Crystal & Functional & Remark & Result \\
\hline
pseudomorphic Mo on Ru(0001) & rev-vdW-DF2 & the same calculation in r2SCAN+rVV10 missed its lab check on wetting & formation energy per atom of monolayer 1 relative to the unstrained bulk metal (negative = wetting) 0.17 eV; layer 2 addition energy per atom, relative to the equilibrium bulk metal 0.32 eV; layer 3 addition energy per atom, relative to the equilibrium bulk metal 0.40 eV; change in surface free energy from the first ML at 0 K, with the metal chemical potential set to the bulk metal 0.43 J/m²; energy released per atom on forming the first monolayer from free gas-phase atoms (positive if exothermic) 6.59 eV; energy per film atom to move the first monolayer from on top of the substrate to just below its top layer -0.28 eV \\
pseudomorphic Zn overlayer on Al(111) & DFT-PBEsol & the same calculation in r2SCAN+rVV10 missed its lab check on wetting & formation energy per atom of monolayer 1 relative to the unstrained bulk metal (negative = wetting) -0.01 eV; layer 2 addition energy per atom, relative to the equilibrium bulk metal 0.05 eV; layer 3 addition energy per atom, relative to the equilibrium bulk metal 0.02 eV; change in surface free energy from the first ML at 0 K, with the metal chemical potential set to the bulk metal -0.03 J/m²; energy released per atom on forming the first monolayer from free gas-phase atoms (positive if exothermic) 1.59 eV; energy per film atom to move the first monolayer from on top of the substrate to just below its top layer 0.06 eV \\
pseudomorphic W overlayer on Nb(110) & RPBE & the same calculation in r2SCAN+rVV10 missed its lab check on wetting & formation energy per atom of monolayer 1 relative to the unstrained bulk metal (negative = wetting) 0.52 eV; layer 2 addition energy per atom, relative to the equilibrium bulk metal 0.05 eV; layer 3 addition energy per atom, relative to the equilibrium bulk metal 0.11 eV; change in surface free energy from the first ML at 0 K, with the metal chemical potential set to the bulk metal 1.07 J/m²; energy released per atom on forming the first monolayer from free gas-phase atoms (positive if exothermic) 7.13 eV; energy per film atom to move the first monolayer from on top of the substrate to just below its top layer -0.51 eV \\
pseudomorphic ruthenium on a bare TiN (100) surface & r2SCAN+rVV10 & this method missed its lab check on wetting & formation energy per atom of monolayer 1 relative to the unstrained bulk metal (negative = wetting) 1.67 eV; layer 2 addition energy per atom, relative to the equilibrium bulk metal 0.03 eV; layer 3 addition energy per atom, relative to the equilibrium bulk metal 0.48 eV; change in surface free energy from the first ML at 0 K, with the metal chemical potential set to the bulk metal 3.00 J/m²; energy released per atom on forming the first monolayer from free gas-phase atoms (positive if exothermic) 5.00 eV \\
pseudomorphic Os overlayer on Mo(100) & rev-vdW-DF2 & the same calculation in r2SCAN+rVV10 missed its lab check on wetting & formation energy per atom of monolayer 1 relative to the unstrained bulk metal (negative = wetting) 0.03 eV; layer 2 addition energy per atom, relative to the equilibrium bulk metal 1.13 eV; layer 3 addition energy per atom, relative to the equilibrium bulk metal 0.84 eV; change in surface free energy from the first ML at 0 K, with the metal chemical potential set to the bulk metal 0.05 J/m²; energy released per atom on forming the first monolayer from free gas-phase atoms (positive if exothermic) 8.68 eV; energy per film atom to move the first monolayer from on top of the substrate to just below its top layer 0.39 eV \\
pseudomorphic titanium on a bare MgO (100) surface & rev-vdW-DF2 & the same calculation in r2SCAN+rVV10 missed its lab check on wetting & formation energy per atom of monolayer 1 relative to the unstrained bulk metal (negative = wetting) 1.39 eV; layer 2 addition energy per atom, relative to the equilibrium bulk metal -0.42 eV; layer 3 addition energy per atom, relative to the equilibrium bulk metal 0.05 eV; change in surface free energy from the first ML at 0 K, with the metal chemical potential set to the bulk metal 2.53 J/m²; energy released per atom on forming the first monolayer from free gas-phase atoms (positive if exothermic) 4.00 eV \\
pseudomorphic Au overlayer on Al(100) & RPBE & the same calculation in r2SCAN+rVV10 missed its lab check on wetting & formation energy per atom of monolayer 1 relative to the unstrained bulk metal (negative = wetting) -0.57 eV; layer 2 addition energy per atom, relative to the equilibrium bulk metal 0.09 eV; layer 3 addition energy per atom, relative to the equilibrium bulk metal 0.01 eV; change in surface free energy from the first ML at 0 K, with the metal chemical potential set to the bulk metal -1.11 J/m²; energy released per atom on forming the first monolayer from free gas-phase atoms (positive if exothermic) 3.03 eV; energy per film atom to move the first monolayer from on top of the substrate to just below its top layer 0.16 eV \\
pseudomorphic Re overlayer on Ir(100) & rev-vdW-DF2 & the same calculation in r2SCAN+rVV10 missed its lab check on wetting & formation energy per atom of monolayer 1 relative to the unstrained bulk metal (negative = wetting) 0.35 eV; layer 2 addition energy per atom, relative to the equilibrium bulk metal -0.03 eV; layer 3 addition energy per atom, relative to the equilibrium bulk metal -0.03 eV; change in surface free energy from the first ML at 0 K, with the metal chemical potential set to the bulk metal 0.76 J/m²; energy released per atom on forming the first monolayer from free gas-phase atoms (positive if exothermic) 7.73 eV; energy per film atom to move the first monolayer from on top of the substrate to just below its top layer -0.98 eV \\
pseudomorphic W overlayer on Ti(0001) & DFT-PBEsol & the same calculation in r2SCAN+rVV10 missed its lab check on wetting; the slab's magnetism may be an artefact & formation energy per atom of monolayer 1 relative to the unstrained bulk metal (negative = wetting) 0.68 eV; layer 2 addition energy per atom, relative to the equilibrium bulk metal 0.30 eV; layer 3 addition energy per atom, relative to the equilibrium bulk metal 0.38 eV; change in surface free energy from the first ML at 0 K, with the metal chemical potential set to the bulk metal 1.50 J/m²; energy released per atom on forming the first monolayer from free gas-phase atoms (positive if exothermic) 8.46 eV; energy per film atom to move the first monolayer from on top of the substrate to just below its top layer -0.47 eV \\
pseudomorphic Nb overlayer on V(100) & DFT-PBEsol & the same calculation in r2SCAN+rVV10 missed its lab check on wetting & formation energy per atom of monolayer 1 relative to the unstrained bulk metal (negative = wetting) -0.10 eV; layer 2 addition energy per atom, relative to the equilibrium bulk metal 0.45 eV; layer 3 addition energy per atom, relative to the equilibrium bulk metal 0.19 eV; change in surface free energy from the first ML at 0 K, with the metal chemical potential set to the bulk metal -0.18 J/m² \\
pseudomorphic Au/ML-WS2, where ML denotes a single layer of WS2 & DFT-PBEsol & the same calculation in r2SCAN+rVV10 missed its lab check on wetting & formation energy per atom of monolayer 1 relative to the unstrained bulk metal (negative = wetting) 1.17 eV; layer 2 addition energy per atom, relative to the equilibrium bulk metal 0.12 eV; layer 3 addition energy per atom, relative to the equilibrium bulk metal -0.04 eV; change in surface free energy from the first ML at 0 K, with the metal chemical potential set to the bulk metal 2.19 J/m²; energy released per atom on forming the first monolayer from free gas-phase atoms (positive if exothermic) 2.56 eV \\
pseudomorphic Pd on Mo(110) & DFT-PBEsol & the same calculation in r2SCAN+rVV10 missed its lab check on wetting & formation energy per atom of monolayer 1 relative to the unstrained bulk metal (negative = wetting) -0.78 eV; layer 2 addition energy per atom, relative to the equilibrium bulk metal 0.06 eV; layer 3 addition energy per atom, relative to the equilibrium bulk metal 0.14 eV; change in surface free energy from the first ML at 0 K, with the metal chemical potential set to the bulk metal -1.80 J/m²; energy released per atom on forming the first monolayer from free gas-phase atoms (positive if exothermic) 5.22 eV; energy per film atom to move the first monolayer from on top of the substrate to just below its top layer 0.99 eV \\
pseudomorphic Os on Pt(111) & rev-vdW-DF2 & the same calculation in r2SCAN+rVV10 missed its lab check on wetting & formation energy per atom of monolayer 1 relative to the unstrained bulk metal (negative = wetting) 0.92 eV; layer 2 addition energy per atom, relative to the equilibrium bulk metal -0.23 eV; layer 3 addition energy per atom, relative to the equilibrium bulk metal -0.01 eV; change in surface free energy from the first ML at 0 K, with the metal chemical potential set to the bulk metal 2.19 J/m²; energy released per atom on forming the first monolayer from free gas-phase atoms (positive if exothermic) 7.79 eV; energy per film atom to move the first monolayer from on top of the substrate to just below its top layer -0.67 eV \\
pseudomorphic Pt film on the bare cubic TaN(100) surface & DFT-PBEsol & the same calculation in r2SCAN+rVV10 missed its lab check on wetting; depends on the slab's thickness, as the crystal is unstable; includes a change of the substrate itself; a soft, vacancy-free slab, unlike the real crystal; the slab's layers can slide, which moves energies by 0.2 eV & formation energy per atom of monolayer 1 relative to the unstrained bulk metal (negative = wetting) 0.32 eV; layer 2 addition energy per atom, relative to the equilibrium bulk metal 0.73 eV; change in surface free energy from the first ML at 0 K, with the metal chemical potential set to the bulk metal 0.53 J/m² \\
pseudomorphic Re overlayer on Mo(110) & rev-vdW-DF2 & the same calculation in r2SCAN+rVV10 missed its lab check on wetting & formation energy per atom of monolayer 1 relative to the unstrained bulk metal (negative = wetting) 0.20 eV; layer 2 addition energy per atom, relative to the equilibrium bulk metal 0.20 eV; layer 3 addition energy per atom, relative to the equilibrium bulk metal 0.22 eV; change in surface free energy from the first ML at 0 K, with the metal chemical potential set to the bulk metal 0.45 J/m²; energy released per atom on forming the first monolayer from free gas-phase atoms (positive if exothermic) 7.88 eV; energy per film atom to move the first monolayer from on top of the substrate to just below its top layer 0.09 eV \\
pseudomorphic Re overlayer on V(100) & DFT-PBEsol & the same calculation in r2SCAN+rVV10 missed its lab check on wetting & formation energy per atom of monolayer 1 relative to the unstrained bulk metal (negative = wetting) 0.15 eV; layer 2 addition energy per atom, relative to the equilibrium bulk metal 0.03 eV; layer 3 addition energy per atom, relative to the equilibrium bulk metal 0.21 eV; change in surface free energy from the first ML at 0 K, with the metal chemical potential set to the bulk metal 0.28 J/m²; energy released per atom on forming the first monolayer from free gas-phase atoms (positive if exothermic) 8.63 eV; energy per film atom to move the first monolayer from on top of the substrate to just below its top layer -0.72 eV \\
pseudomorphic titanium on a bare TiN (100) surface & rev-vdW-DF2 & the same calculation in r2SCAN+rVV10 missed its lab check on wetting & formation energy per atom of monolayer 1 relative to the unstrained bulk metal (negative = wetting) 0.15 eV; layer 2 addition energy per atom, relative to the equilibrium bulk metal -0.22 eV; layer 3 addition energy per atom, relative to the equilibrium bulk metal 0.10 eV; change in surface free energy from the first ML at 0 K, with the metal chemical potential set to the bulk metal 0.27 J/m²; energy released per atom on forming the first monolayer from free gas-phase atoms (positive if exothermic) 5.23 eV \\
pseudomorphic Au overlayer on Rh(110) & r2SCAN+rVV10 & this method missed its lab check on wetting; the slab's magnetism may be an artefact & formation energy per atom of monolayer 1 relative to the unstrained bulk metal (negative = wetting) -0.54 eV; layer 2 addition energy per atom, relative to the equilibrium bulk metal -0.01 eV; layer 3 addition energy per atom, relative to the equilibrium bulk metal 0.03 eV; change in surface free energy from the first ML at 0 K, with the metal chemical potential set to the bulk metal -0.86 J/m²; energy released per atom on forming the first monolayer from free gas-phase atoms (positive if exothermic) 4.36 eV; energy per film atom to move the first monolayer from on top of the substrate to just below its top layer 1.06 eV \\
pseudomorphic Pd film on the bare cubic TaN(100) surface & RPBE & the same calculation in r2SCAN+rVV10 missed its lab check on wetting; this method wrongly makes the bulk metal magnetic; depends on the slab's thickness, as the crystal is unstable; includes a change of the substrate itself; a soft, vacancy-free slab, unlike the real crystal; the slab's layers can slide, which moves energies by 0.2 eV & formation energy per atom of monolayer 1 relative to the unstrained bulk metal (negative = wetting) -0.08 eV; change in surface free energy from the first ML at 0 K, with the metal chemical potential set to the bulk metal -0.12 J/m² \\
pseudomorphic Au overlayer on Fe(100) & rev-vdW-DF2 & the same calculation in r2SCAN+rVV10 missed its lab check on wetting & formation energy per atom of monolayer 1 relative to the unstrained bulk metal (negative = wetting) -0.67 eV; layer 2 addition energy per atom, relative to the equilibrium bulk metal 0.01 eV; layer 3 addition energy per atom, relative to the equilibrium bulk metal 0.04 eV; change in surface free energy from the first ML at 0 K, with the metal chemical potential set to the bulk metal -1.36 J/m²; energy released per atom on forming the first monolayer from free gas-phase atoms (positive if exothermic) 4.04 eV; energy per film atom to move the first monolayer from on top of the substrate to just below its top layer 1.18 eV \\
pseudomorphic Nb on Os(0001) & DFT-PBEsol & the same calculation in r2SCAN+rVV10 missed its lab check on wetting & formation energy per atom of monolayer 1 relative to the unstrained bulk metal (negative = wetting) -0.12 eV; layer 2 addition energy per atom, relative to the equilibrium bulk metal 0.23 eV; layer 3 addition energy per atom, relative to the equilibrium bulk metal 0.33 eV; change in surface free energy from the first ML at 0 K, with the metal chemical potential set to the bulk metal -0.29 J/m²; energy per film atom to move the first monolayer from on top of the substrate to just below its top layer 0.22 eV \\
pseudomorphic Cu on Ir(110) & rev-vdW-DF2 & the same calculation in r2SCAN+rVV10 missed its lab check on wetting & formation energy per atom of monolayer 1 relative to the unstrained bulk metal (negative = wetting) -0.62 eV; layer 2 addition energy per atom, relative to the equilibrium bulk metal -0.05 eV; layer 3 addition energy per atom, relative to the equilibrium bulk metal 0.09 eV; change in surface free energy from the first ML at 0 K, with the metal chemical potential set to the bulk metal -0.95 J/m²; energy released per atom on forming the first monolayer from free gas-phase atoms (positive if exothermic) 4.22 eV; energy per film atom to move the first monolayer from on top of the substrate to just below its top layer 1.00 eV \\
pseudomorphic Re on bare TiC(100) & RPBE & the same calculation in r2SCAN+rVV10 missed its lab check on wetting & formation energy per atom of monolayer 1 relative to the unstrained bulk metal (negative = wetting) 1.75 eV; layer 2 addition energy per atom, relative to the equilibrium bulk metal -0.91 eV; layer 3 addition energy per atom, relative to the equilibrium bulk metal 0.71 eV; change in surface free energy from the first ML at 0 K, with the metal chemical potential set to the bulk metal 3.00 J/m²; energy released per atom on forming the first monolayer from free gas-phase atoms (positive if exothermic) 5.29 eV \\
pseudomorphic Cu overlayer on Al(110) & rev-vdW-DF2 & the same calculation in r2SCAN+rVV10 missed its lab check on wetting; includes a change of the substrate itself & formation energy per atom of monolayer 1 relative to the unstrained bulk metal (negative = wetting) -0.10 eV; change in surface free energy from the first ML at 0 K, with the metal chemical potential set to the bulk metal -0.14 J/m²; energy released per atom on forming the first monolayer from free gas-phase atoms (positive if exothermic) 3.70 eV; energy per film atom to move the first monolayer from on top of the substrate to just below its top layer 0.10 eV \\